Cl/SiO2(101) (α-cristobalite, Cl coverage 4.9 nm⁻²), one impact of a neutral 25 eV Ar atom, straight down the normal, aimed 1.52 Å off the Cl atom sitting 1.5 Å above the top and 1.48 Å off the Si atom sitting 0.5 Å below the top, slab at 0 K | r2SCAN+rVV10 on r2SCAN geometries (remark: not checked against measurements; one trajectory, not a mean) | lasting ΔE: relaxed slab with Ar and whatever it lost, at rest, minus pristine slab and free Ar: 1.58 eV
bare Si(100)-p(2×2) surface with asymmetric dimers, one impact of a neutral 5 eV F atom, incidence: normal, aim offset: 0.1 Å from the highest Si, impact parameters: 0.10 Å (Si, top) and 1.82 Å (Si, 1.4 Å below top), slab: 0 K | PBEsol on r2SCAN geometries (remark: not checked against measurements; one trajectory, not a mean) | lasting ΔE: relaxed slab with F and whatever it lost, at rest, minus pristine slab and free F: -4.95 eV